When FeLiO$_{3}$ [P1] is calculated with r2SCAN+rVV10 (remark: not the ground state), the largest spin moment on one atom is 2.346 μB.